Relaxed structures from a DFT study of an O vacancy near the interface of monoclinic ZrO2(001) on amorphous SiO2

They can include metastable forms and reference structures, such as a clean host or a free molecule. Learned potentials proposed many of the starting structures, and made any amorphous part.

A periodic cell (O177Si39Zr50, charge +2), relaxed in r2SCAN:
266
Lattice="11.5549 0 0 0.1303 11.6515 0 0 0 26.6745" pbc="T T T"
O 2.505 2.075 0.047
O 0.49 4.066 0.031
O 2.709 8.745 0.013
O 10.883 1.594 0.059
O 1.069 6.853 0.128
O 8.004 8.751 0.092
O 6.383 4.298 0.349
O 3.785 11.357 0.253
O 9.769 5.385 0.478
O 7.565 0.39 0.64
O 5.327 7.216 0.688
O 0.48 9.422 0.757
Zr 5.843 11.486 0.848
Zr 3.422 6.83 0.927
Zr 9.993 9.037 1.086
Zr 0.927 2.227 1.266
Zr 7.999 4.521 1.311
Zr 9.25 0.776 1.531
Zr 4.978 3.308 1.466
Zr 0.12 5.606 1.58
Zr 2.471 10.164 1.607
Zr 6.803 7.952 1.673
O 1.309 0.305 1.843
O 3.744 4.935 1.763
O 8.51 2.703 1.879
O 10.692 7.37 2.038
O 6.04 9.798 1.986
O 5.582 1.471 2.442
O 0.916 3.825 2.545
O 7.793 6.201 2.491
O 10.215 10.723 2.493
O 3.319 8.436 2.556
O 10.947 1.708 2.773
O 1.763 6.308 2.75
O 8.661 8.688 2.774
O 6.416 3.994 2.884
O 3.968 11.021 2.855
O 3.46 2.786 3.08
O 10.347 5.099 3.184
O 8.191 0.512 3.333
O 1.318 9.818 3.357
O 5.872 7.566 3.494
Zr 2.664 4.618 3.704
Zr 0.38 11.629 3.741
Zr 7.233 2.268 3.805
Zr 9.574 6.998 3.781
Zr 4.911 9.406 3.827
Zr 4.014 1.064 4.058
Zr 10.956 3.357 4.183
Zr 6.371 5.709 4.238
Zr 1.808 7.98 4.163
Zr 8.753 10.337 4.179
O 1.984 0.749 4.482
O 4.379 5.302 4.546
O 8.964 2.992 4.596
O 11.34 7.565 4.601
O 6.734 10.03 4.566
O 5.905 1.307 5.103
O 1.316 3.65 5.111
O 10.645 10.622 5.118
O 8.278 5.959 5.163
O 3.68 8.292 5.192
O 11.273 1.461 5.397
O 2.106 6.102 5.427
O 9.056 8.428 5.436
O 4.443 10.79 5.428
O 6.696 3.779 5.461
O 3.623 2.138 5.888
O 10.585 4.448 5.965
O 1.386 9.025 5.962
O 8.352 11.41 5.974
O 5.996 6.656 6.087
Zr 1.623 1.733 6.359
Zr 8.569 4.062 6.439
Zr 3.956 6.377 6.45
Zr 10.963 8.665 6.423
Zr 6.343 11.023 6.396
Zr 9.992 0.402 6.779
Zr 5.359 2.758 6.786
Zr 0.782 5.089 6.825
Zr 3.141 9.712 6.805
Zr 7.762 7.387 6.861
O 2.204 11.537 7.123
O 9.092 2.256 7.237
O 4.452 4.575 7.245
O 6.809 9.185 7.201
O 11.437 6.896 7.307
O 6.246 1.05 7.734
O 10.965 10.345 7.712
O 1.652 3.379 7.757
O 8.633 5.689 7.834
O 4.03 8.004 7.827
O 0.12 1.27 8.023
O 4.838 10.573 8.022
O 7.086 3.623 8.081
O 2.471 5.938 8.101
O 9.442 8.227 8.108
O 8.868 0.056 8.579
O 4.254 2.413 8.579
O 2.002 9.348 8.558
O 11.206 4.715 8.663
O 6.694 7.061 8.75
Zr 7.98 1.87 9.003
Zr 5.713 8.863 9.047
Zr 1.107 11.185 8.972
Zr 3.346 4.229 9.066
Zr 10.313 6.547 9.158
Zr 4.732 0.589 9.368
Zr 0.149 2.908 9.44
Zr 9.442 9.895 9.427
Zr 7.14 5.233 9.517
Zr 2.508 7.606 9.525
O 2.734 0.196 9.78
O 7.453 9.571 9.833
O 9.719 2.407 9.989
O 5.13 4.887 9.978
O 0.533 7.13 10.01
O 6.625 0.839 10.344
O 11.326 10.197 10.28
O 2.015 3.192 10.378
O 9.006 5.424 10.488
O 4.435 7.789 10.48
O 0.468 0.979 10.626
O 7.402 3.303 10.631
O 5.19 10.303 10.62
O 2.85 5.635 10.729
O 9.762 7.97 10.818
O 4.34 1.654 11.146
O 2.109 8.939 11.172
O 9.025 11.046 11.219
O 11.326 3.921 11.334
Zr 2.32 1.216 11.628
O 6.735 6.172 11.611
Zr 9.28 3.643 11.694
Zr 4.729 5.962 11.746
Zr 7.109 10.536 11.721
Zr 0.102 8.335 11.791
Zr 6.165 2.219 11.883
Zr 10.815 11.641 11.912
Zr 3.854 9.556 11.991
Zr 1.548 4.639 12.123
Zr 8.464 7.081 12.455
O 7.586 8.825 12.485
O 3.058 11.254 12.478
O 5.02 3.873 12.615
O 1.459 6.969 12.669
O 11.088 9.932 12.793
O 9.694 1.669 12.916
O 7.25 0.683 12.987
O 2.546 2.925 12.95
O 3.995 7.818 13.131
O 0.705 0.695 13.222
O 7.656 3.095 13.163
O 9.417 4.987 13.179
O 5.491 10.599 13.212
O 10.55 7.141 13.288
O 3.284 5.484 13.4
Si 4.007 3.097 13.641
O 4.753 1.582 13.715
Si 8.294 1.718 13.744
O 0.459 4.849 13.746
Si 2.704 6.978 13.697
Si 10.652 5.646 14.012
Si 5.025 0.043 14.35
O 1.584 9.961 14.375
O 8.121 6.982 14.46
Si 0.836 11.441 14.541
O 3.91 3.552 15.147
O 10.854 11.194 15.066
O 2.244 7.532 15.172
O 3.933 11.105 15.211
O 8.242 1.664 15.372
O 6.123 0.273 15.506
O 8.996 9.245 15.51
O 10.449 5.441 15.613
Si 1.559 8.93 15.631
O 1.506 0.449 15.813
Si 8.297 7.789 15.821
Si 10.36 9.945 15.975
O 11.558 8.835 16.077
Si 6.915 1.413 16.309
Si 2.887 11.245 16.409
O 6.062 2.793 16.498
Si 4.676 3.644 16.545
O 6.864 7.96 16.533
O 4.854 5.226 16.83
O 2.361 9.734 16.833
O 9.183 7.107 17.037
Si 10.336 5.988 17.111
O 10.124 10.581 17.442
O 3.622 3.041 17.604
O 0.204 6.655 17.563
O 3.392 0.356 17.68
O 4.632 7.785 17.724
O 7.217 0.812 17.788
Si 6.147 8.395 17.892
Si 4.273 6.214 17.972
O 6.385 9.985 18.005
O 2.678 6.039 18.15
O 10.082 4.862 18.289
Si 3.116 1.773 18.431
O 1.52 1.857 18.687
Si 1.248 6.396 18.741
Si 7.05 11.22 18.8
Si 10.058 10.876 18.991
O 4.986 5.731 19.335
O 6.673 7.76 19.306
O 10.822 0.5 19.379
O 8.521 10.889 19.479
O 1.419 7.835 19.569
Si 10.77 4.529 19.739
O 10.918 9.606 19.707
Si 0.369 1.619 19.789
O 3.972 1.795 19.79
O 0.637 5.339 19.788
Si 0.888 9.264 19.84
O 5.958 11.533 19.947
O 11.095 2.969 19.984
Si 6.164 6.472 20.149
O 7.409 5.476 20.353
O 1.915 10.298 20.397
Si 4.845 0.858 20.765
O 9.853 4.957 20.995
O 1.149 1.084 21.134
O 3.663 0.051 21.601
O 5.863 1.727 21.645
Si 8.358 5.056 21.589
O 5.5 6.819 21.599
Si 2.199 11.474 21.554
O 5.281 4.195 22.071
O 7.823 3.617 22.179
Si 6.327 3.026 22.479
Si 5.067 5.684 22.678
O 8.297 6.243 22.711
O 1.583 10.811 22.894
O 3.559 5.789 23.198
O 6.218 2.54 24.026
O 6.051 5.791 23.963
Si 7.423 6.616 24.041
O 1.679 4.503 24.339
O 7.043 8.165 24.296
O 11.285 2.829 24.435
Si 1.003 10.691 24.387
O 11.06 11.557 24.446
O 8.447 10.221 24.47
O 3.882 1.189 24.6
Si 3.176 5.05 24.602
O 10.803 5.432 24.766
O 0.858 9.156 24.838
O 9.064 1.204 24.939
O 4.131 3.783 24.924
Si 4.936 2.397 24.993
Si 10.634 1.581 25.144
Si 0.308 4.255 25.095
Si 9.43 11.241 25.14
O 8.292 6.128 25.31
O 1.657 0.001 25.381
Si 7.325 9.352 25.362
O 3.329 6.062 25.801
Si 9.839 6.283 25.768
O 6.14 10.306 25.828
Si 2.998 0.763 25.899
O 10.323 7.795 26.022
Si 1.129 8.414 26.321
O 5.273 1.952 26.528
O 9.855 10.844 26.617

A periodic cell (O177Si39Zr50, charge +1, net moment 1 μB), relaxed in r2SCAN:
266
Lattice="11.5549 0 0 0.1303 11.6515 0 0 0 26.6745" pbc="T T T"
O 10.643 1.802 0.09
O 0.544 4.103 0.05
O 2.904 8.691 0.052
O 8.036 8.891 0.09
O 3.503 11.396 0.052
O 1.174 6.782 0.169
O 6.23 4.189 0.302
O 2.781 2.277 0.451
O 9.756 5.358 0.532
O 0.605 9.372 0.466
O 7.532 0.258 0.59
Zr 5.756 11.482 0.678
O 5.499 7.065 0.752
Zr 3.577 6.813 0.983
Zr 10.092 9.07 0.974
Zr 7.846 4.517 1.235
Zr 0.82 2.248 1.251
Zr 9.207 0.787 1.397
Zr 4.796 3.205 1.391
Zr 2.45 10.171 1.537
Zr 0.152 5.62 1.591
Zr 6.888 8.03 1.673
O 1.23 0.311 1.774
O 8.412 2.706 1.81
O 3.68 4.914 1.761
O 5.95 9.805 1.895
O 10.753 7.416 2.007
O 5.527 1.448 2.361
O 10.214 10.768 2.378
O 7.816 6.201 2.473
O 0.927 3.804 2.559
O 3.332 8.433 2.557
O 8.706 8.717 2.729
O 10.923 1.742 2.761
O 6.365 4.025 2.837
O 1.752 6.314 2.805
O 3.918 11.042 2.771
O 3.55 2.848 3.215
O 10.419 5.153 3.236
O 8.201 0.549 3.276
O 1.26 9.801 3.252
O 5.931 7.625 3.495
Zr 7.222 2.305 3.723
Zr 2.664 4.641 3.732
Zr 9.591 7.023 3.741
Zr 0.367 11.645 3.68
Zr 4.9 9.423 3.768
Zr 4.018 1.055 4.035
Zr 1.806 7.999 4.137
Zr 8.752 10.382 4.103
Zr 10.957 3.377 4.181
Zr 6.39 5.724 4.191
O 1.97 0.76 4.438
O 8.947 3.033 4.548
O 4.383 5.396 4.509
O 6.734 10.084 4.492
O 11.344 7.587 4.594
O 5.913 1.326 5.051
O 1.322 3.663 5.127
O 8.296 5.975 5.145
O 10.636 10.64 5.053
O 3.682 8.315 5.173
O 11.268 1.474 5.377
O 6.684 3.804 5.426
O 2.109 6.118 5.441
O 9.056 8.446 5.406
O 4.44 10.806 5.373
O 3.628 2.086 5.913
O 1.384 9.071 5.92
O 8.358 11.42 5.935
O 10.588 4.434 5.986
O 6.016 6.658 6.076
Zr 1.62 1.742 6.337
Zr 6.352 11.042 6.342
Zr 8.561 4.081 6.408
Zr 3.976 6.398 6.426
Zr 10.96 8.679 6.389
Zr 9.989 0.417 6.74
Zr 5.366 2.765 6.748
Zr 0.79 5.101 6.822
Zr 7.776 7.399 6.828
Zr 3.145 9.727 6.774
O 2.197 11.543 7.097
O 9.088 2.266 7.207
O 4.436 4.574 7.201
O 6.812 9.2 7.157
O 11.444 6.916 7.294
O 6.258 1.06 7.695
O 10.969 10.365 7.675
O 1.663 3.386 7.754
O 8.649 5.7 7.829
O 4.04 8.024 7.804
O 0.122 1.285 8.008
O 4.844 10.592 7.981
O 7.095 3.642 8.057
O 2.485 5.953 8.093
O 9.45 8.246 8.089
O 2.006 9.356 8.531
O 8.876 0.073 8.552
O 4.29 2.436 8.573
O 11.229 4.738 8.676
O 6.711 7.079 8.736
Zr 1.114 11.197 8.945
Zr 7.995 1.889 8.98
Zr 3.358 4.238 9.043
Zr 5.724 8.877 9.009
Zr 10.328 6.571 9.147
Zr 4.746 0.601 9.334
Zr 0.161 2.917 9.431
Zr 9.456 9.915 9.399
Zr 7.166 5.248 9.5
Zr 2.521 7.617 9.502
O 2.742 0.214 9.748
O 7.466 9.581 9.808
O 5.154 4.907 9.947
O 9.727 2.424 9.987
O 0.548 7.151 9.999
O 6.637 0.851 10.314
O 11.336 10.213 10.258
O 2.03 3.2 10.364
O 9.031 5.442 10.507
O 4.451 7.801 10.45
O 0.482 0.992 10.619
O 7.415 3.321 10.615
O 5.201 10.311 10.587
O 2.87 5.638 10.705
O 9.783 7.984 10.807
O 4.351 1.649 11.126
O 2.125 8.953 11.154
O 9.03 11.07 11.188
O 11.342 3.92 11.337
Zr 2.337 1.214 11.61
O 6.761 6.183 11.614
Zr 9.298 3.671 11.704
Zr 4.755 5.965 11.717
Zr 7.127 10.542 11.691
Zr 0.122 8.349 11.784
Zr 10.687 0.008 11.898
Zr 6.177 2.226 11.858
Zr 3.875 9.553 11.965
Zr 1.57 4.639 12.102
Zr 8.498 7.094 12.468
O 7.625 8.837 12.476
O 3.069 11.25 12.451
O 5.033 3.867 12.602
O 1.494 6.968 12.641
O 11.057 9.943 12.775
O 9.697 1.67 12.934
O 2.557 2.916 12.933
O 7.255 0.698 12.972
O 7.661 3.113 13.142
O 4.032 7.797 13.086
O 0.683 0.641 13.235
O 5.519 10.605 13.172
O 9.481 4.954 13.253
O 10.586 7.13 13.263
O 3.32 5.462 13.361
Si 4.015 3.095 13.631
O 4.762 1.58 13.691
Si 8.287 1.738 13.743
O 0.515 4.852 13.744
Si 2.746 6.954 13.659
Si 10.722 5.662 14.049
Si 5.041 0.04 14.318
O 1.588 9.883 14.322
O 8.183 6.984 14.476
Si 0.828 11.356 14.538
O 3.899 3.524 15.145
O 2.32 7.463 15.147
O 3.956 11.055 15.144
O 10.889 11.085 15.171
O 8.201 1.712 15.372
O 6.115 0.287 15.494
Si 1.61 8.851 15.589
O 10.651 5.567 15.679
O 9.033 9.188 15.675
O 1.537 0.382 15.773
Si 8.317 7.724 15.883
O 11.612 8.671 15.995
Si 10.451 9.816 16.086
Si 6.885 1.425 16.322
Si 2.919 11.175 16.356
O 6.851 7.895 16.526
O 6 2.786 16.559
Si 4.593 3.62 16.582
O 2.428 9.662 16.751
O 4.681 5.206 16.882
O 9.13 6.973 17.106
Si 10.408 5.997 17.214
O 3.435 0.312 17.603
O 3.535 2.984 17.624
O 10.386 10.312 17.62
O 4.622 7.781 17.737
O 7.222 0.788 17.779
O 0.132 6.793 17.854
Si 6.139 8.375 17.874
O 6.37 9.969 17.949
Si 4.205 6.236 18.041
O 10.199 4.772 18.311
O 2.625 6.187 18.348
Si 3.067 1.669 18.405
O 1.483 1.691 18.714
Si 7.078 11.168 18.766
Si 1.205 6.504 19.017
Si 10.124 10.729 19.132
O 5.017 5.73 19.343
O 6.692 7.769 19.291
O 10.723 0.483 19.433
O 8.53 10.774 19.42
Si 0.345 1.5 19.844
O 3.899 1.643 19.783
Si 10.825 4.452 19.799
O 1.971 10.403 19.821
O 0.661 5.288 19.925
O 6.005 11.477 19.943
O 1.326 7.809 20.015
O 11.184 2.905 20.084
Si 6.192 6.488 20.144
O 10.914 9.635 20.1
O 7.435 5.499 20.379
Si 0.904 9.291 20.362
Si 4.829 0.747 20.737
O 9.839 4.86 21.013
O 1.137 0.878 21.184
Si 2.241 11.244 21.2
O 3.791 11.485 21.548
O 5.755 1.712 21.611
Si 8.357 5.008 21.612
O 5.527 6.862 21.586
O 1.348 9.832 22.024
O 7.759 3.57 22.149
O 5.254 4.233 22.05
Si 6.25 3.013 22.429
Si 5.08 5.731 22.66
O 8.335 6.165 22.77
O 3.58 5.861 23.185
Si 0.464 8.964 23.369
O 10.881 9.939 23.888
O 6.098 2.507 23.963
O 6.047 5.848 23.954
Si 7.45 6.612 24.077
O 7.2 8.188 24.306
O 10.22 0.684 24.366
O 1.709 4.719 24.407
O 11.374 2.961 24.471
O 8.378 10.437 24.505
O 3.584 1.412 24.618
Si 3.229 5.184 24.631
O 1.365 8.468 24.6
O 10.785 5.487 24.797
Si 9.889 10.845 24.823
Si 4.837 2.435 24.957
O 4.148 3.889 24.983
Si 0.337 4.357 25.117
Si 11.224 1.571 25.242
Si 7.369 9.451 25.333
O 8.226 6.048 25.388
O 1.164 0.958 25.606
O 3.468 6.224 25.787
Si 9.786 6.242 25.823
O 6.044 10.253 25.753
Si 2.777 1.06 25.994
O 10.244 7.764 25.995
Si 1.403 8.266 26.237
O 5.271 1.844 26.415
O 10.082 10.807 26.424

A periodic cell (O177Si39Zr50, charge +2), relaxed in HSE06:
266
Lattice="11.5549 0 0 0.1303 11.6515 0 0 0 26.6745" pbc="T T T"
O 3.377 11.277 0.01
O 7.992 8.868 0.118
O 10.868 1.61 0.157
O 0.482 4.14 0.165
O 1.125 6.836 0.161
O 2.87 8.668 0.232
O 6.388 4.159 0.327
O 9.742 5.406 0.579
O 0.565 9.429 0.65
O 7.466 0.314 0.684
Zr 5.722 11.484 0.785
O 5.446 7.073 0.869
Zr 10.051 9.066 1.01
Zr 3.532 6.804 1.052
Zr 7.958 4.527 1.322
Zr 0.868 2.269 1.401
Zr 9.199 0.775 1.454
Zr 4.993 3.299 1.48
Zr 0.136 5.668 1.638
Zr 6.875 8.018 1.723
Zr 2.449 10.181 1.673
O 8.495 2.705 1.843
O 3.743 4.878 1.805
O 1.302 0.348 1.908
O 5.978 9.803 1.953
O 10.737 7.438 2.052
O 5.584 1.522 2.443
O 10.207 10.776 2.415
O 7.812 6.219 2.525
O 0.899 3.884 2.64
O 3.347 8.476 2.676
O 4.005 11.095 2.738
O 10.926 1.751 2.815
O 1.827 6.327 2.781
O 8.703 8.728 2.753
O 6.435 4.027 2.879
O 3.398 2.76 3.057
O 8.224 0.557 3.318
O 10.389 5.175 3.255
O 1.286 9.828 3.357
O 5.955 7.646 3.564
Zr 0.243 0.014 3.747
Zr 2.673 4.623 3.734
Zr 7.249 2.288 3.789
Zr 9.593 7.045 3.779
Zr 4.923 9.433 3.814
Zr 4.013 1.089 4.053
Zr 8.762 10.382 4.147
Zr 10.955 3.407 4.228
Zr 6.396 5.747 4.248
Zr 1.832 7.999 4.206
O 1.989 0.745 4.498
O 4.395 5.35 4.526
O 6.753 10.105 4.526
O 8.96 3.053 4.578
O 11.358 7.598 4.613
O 5.907 1.343 5.08
O 10.634 10.658 5.087
O 1.327 3.675 5.155
O 8.293 5.997 5.178
O 3.702 8.322 5.231
O 11.29 1.483 5.402
O 6.703 3.804 5.448
O 2.128 6.12 5.436
O 9.074 8.456 5.422
O 4.451 10.817 5.377
O 3.633 2.162 5.865
O 10.594 4.447 6.004
O 1.4 9.051 5.967
O 8.364 11.429 5.957
O 6.015 6.651 6.101
Zr 1.634 1.751 6.354
Zr 8.568 4.091 6.43
Zr 3.978 6.4 6.445
Zr 10.973 8.679 6.41
Zr 6.362 11.05 6.359
Zr 9.997 0.425 6.764
Zr 5.369 2.783 6.768
Zr 0.8 5.107 6.842
Zr 3.16 9.736 6.807
Zr 7.779 7.412 6.852
O 2.221 11.558 7.113
O 9.08 2.267 7.202
O 4.446 4.584 7.22
O 6.809 9.202 7.161
O 11.442 6.913 7.294
O 6.251 1.071 7.7
O 10.973 10.37 7.68
O 1.667 3.393 7.767
O 8.641 5.711 7.828
O 4.04 8.023 7.826
O 0.137 1.288 8.007
O 4.859 10.593 7.982
O 7.103 3.646 8.054
O 2.494 5.952 8.085
O 9.461 8.248 8.09
O 2.032 9.377 8.547
O 8.891 0.082 8.558
O 4.281 2.435 8.557
O 11.245 4.744 8.666
O 6.723 7.092 8.734
Zr 1.123 11.208 8.942
Zr 7.994 1.892 8.967
Zr 3.362 4.243 9.042
Zr 5.733 8.879 9.01
Zr 10.331 6.564 9.14
Zr 4.745 0.607 9.335
Zr 0.171 2.925 9.431
Zr 9.459 9.922 9.398
Zr 7.162 5.256 9.495
Zr 2.523 7.624 9.506
O 2.749 0.229 9.741
O 7.472 9.598 9.792
O 9.732 2.441 9.942
O 5.151 4.92 9.935
O 0.549 7.16 9.976
O 11.338 10.226 10.236
O 6.638 0.86 10.299
O 2.034 3.21 10.366
O 4.452 7.807 10.449
O 9.023 5.424 10.455
O 0.494 0.992 10.605
O 7.419 3.315 10.588
O 5.211 10.306 10.576
O 2.871 5.641 10.693
O 9.792 7.96 10.802
O 4.362 1.65 11.109
O 2.129 8.924 11.149
O 9.049 11.039 11.19
O 11.345 3.918 11.308
Zr 2.35 1.217 11.594
Zr 9.298 3.656 11.649
O 6.756 6.189 11.584
Zr 4.751 5.974 11.693
Zr 7.132 10.537 11.674
Zr 6.186 2.225 11.836
Zr 0.12 8.318 11.765
Zr 3.876 9.554 11.945
Zr 10.844 11.631 11.875
Zr 1.572 4.636 12.095
O 7.61 8.836 12.445
O 3.07 11.244 12.411
Zr 8.479 7.096 12.456
O 5.046 3.878 12.551
O 1.472 6.947 12.629
O 11.125 9.925 12.739
O 7.258 0.687 12.929
O 9.709 1.651 12.866
O 2.577 2.925 12.92
O 7.686 3.087 13.097
O 9.427 4.989 13.144
O 4.008 7.81 13.073
O 0.714 0.66 13.197
O 5.502 10.602 13.156
O 3.31 5.475 13.336
O 10.565 7.128 13.271
Si 4.043 3.115 13.592
Si 2.727 6.965 13.642
O 4.79 1.598 13.662
Si 8.31 1.711 13.688
O 0.472 4.841 13.702
Si 10.664 5.627 13.988
Si 5.046 0.053 14.289
O 1.604 9.924 14.333
O 8.144 7.004 14.452
Si 0.838 11.39 14.506
O 10.866 11.124 15.042
O 3.994 3.589 15.091
O 2.281 7.501 15.12
O 3.941 11.156 15.147
O 8.245 1.667 15.314
O 6.148 0.254 15.443
O 10.467 5.386 15.59
Si 1.608 8.897 15.59
O 9.038 9.199 15.606
O 1.494 0.394 15.786
Si 8.323 7.742 15.851
Si 10.418 9.901 16.002
O 11.621 8.795 16.075
Si 6.936 1.382 16.264
Si 2.903 11.222 16.356
O 6.063 2.74 16.506
Si 4.686 3.604 16.529
O 6.892 7.912 16.566
O 2.442 9.693 16.761
O 4.864 5.165 16.891
O 9.194 7.005 17.04
Si 10.353 5.894 17.107
O 3.574 2.974 17.509
O 10.263 10.563 17.465
O 3.378 0.313 17.649
O 0.224 6.555 17.552
O 7.267 0.743 17.716
O 4.65 7.721 17.75
Si 6.159 8.345 17.916
Si 4.281 6.158 18.023
O 6.377 9.938 18.026
O 2.687 5.98 18.214
O 10.097 4.785 18.306
Si 3.109 1.731 18.391
O 1.527 1.805 18.713
Si 1.24 6.34 18.762
Si 7.085 11.185 18.761
Si 10.099 10.851 19.009
O 6.688 7.719 19.33
O 10.823 0.486 19.433
O 4.999 5.696 19.387
O 8.55 10.838 19.431
O 1.4 7.797 19.552
O 4.008 1.784 19.718
Si 0.393 1.579 19.834
Si 10.754 4.482 19.782
O 0.598 5.332 19.836
O 10.936 9.589 19.758
Si 0.898 9.225 19.852
O 6.034 11.57 19.915
O 11.144 2.94 20.043
Si 6.164 6.456 20.197
O 1.958 10.251 20.351
O 7.394 5.46 20.451
Si 4.886 0.87 20.708
O 9.808 4.873 21.032
O 1.187 1.006 21.158
O 3.725 0.024 21.524
Si 2.274 11.406 21.517
O 5.847 1.775 21.607
O 5.484 6.842 21.627
Si 8.339 5.028 21.685
O 5.218 4.224 22.138
O 7.747 3.625 22.312
Si 6.239 3.03 22.532
Si 5.052 5.728 22.722
O 8.318 6.227 22.799
O 1.768 10.675 22.867
O 3.562 5.878 23.269
O 5.991 2.461 24.041
O 6.042 5.834 23.997
O 10.874 10.226 23.969
Si 7.422 6.638 24.109
Si 0.899 10.353 24.172
O 7.084 8.196 24.358
O 9.919 0.853 24.516
O 3.574 1.207 24.516
O 1.628 4.838 24.482
O 8.261 10.421 24.516
O 0.066 2.816 24.588
Si 3.177 5.176 24.687
O 10.689 5.326 24.855
O 1.383 8.994 24.855
Si 9.709 10.944 24.877
Si 4.686 2.356 24.983
O 3.971 3.788 24.968
O 1.002 0.215 25.077
Si 0.335 4.307 25.22
Si 11.207 1.444 25.261
O 8.224 6.109 25.411
Si 7.281 9.439 25.39
Si 2.622 0.749 25.746
Si 9.784 6.245 25.837
O 3.485 6.139 25.896
O 5.994 10.276 25.861
O 10.263 7.759 26.039
Si 1.359 8.365 26.372
O 4.997 1.874 26.523
O 2.109 2.031 26.532
O 9.956 10.819 26.467
